Computed values

| Formula | Functional | Remark | Grain boundary energy [J/m²] |
|---|---|---|---|
| the Σ35 (513)[11-2] symmetric tilt grain boundary in rock-salt MgO | HSE06 | not checked against measurements | 2.386 |
| Σ57 (227)[1-10] symmetric tilt grain boundary in fcc Al | PBEsol | the same calculation in r2SCAN missed its lab check | 0.391 |
| the asymmetric 21.8° grain boundary (1 -5 3)/(1 -17 5) (Σ21) in fcc Rh | PBEsol | not checked against measurements | 1.53 |
| Σ3 [1-10] tilt ATGB in fcc Ir with (44-5) and (-2-27) terminating planes | RPBE | the same calculation in r2SCAN missed its lab check | 1.319 |